When Mg$_2$Ag$_2$Ga$_2$SeS$_5$ (space group #1) is calculated with optPBE-vdW, the energy of mixing from MgAgGaSe3 and MgAgGaS3 in the Cm structure is -4.432 meV/atom.